{"compound": "reaction O2* → 2 O* on Ru(0001) precovered with 2.0 tmm per nm²", "system": "1.02 nm² cell, tmm: trimethylenemethane", "method": "r²SCAN+rVV10//rev-vdW-DF2", "remark": "not checked against measurements; an adsorbed state may be short-lived; it may split as it lands", "reaction energy with each species adsorbed separately [eV]": -3.82}
{"compound": "amorphous Al2O3 with 7.2 OH per nm²", "system": "reaction Mo(CO)6 → Mo(CO)5* + CO at a full inhibitor layer of benzenethiol (bound by PhSH + OH* → C6H5S* + H2O; 2.7 per nm²), 1.11 nm² cell", "method": "optB88-vdW//r²SCAN+rVV10", "remark": "not checked against measurements; one patch of a glass that a learned potential made; the slab has a lower form", "reaction energy from the separated reactants to the adsorbed products [eV]": 1.37, "overall reaction energy, separated reactants to separated products [eV]": 1.09}